{"formula": "Pd at the (10-12)[1-210] symmetric tilt grain boundary in hcp Ru", "case": "substituting for Ru 3.4 Å from the boundary plane, one solute atom per 0.69 nm²", "xc": "r²SCAN", "remark": "this method missed its lab check", "segregation energy relative to a substitutional site in bulk Ru (negative = favorable segregation) [eV]": -0.11}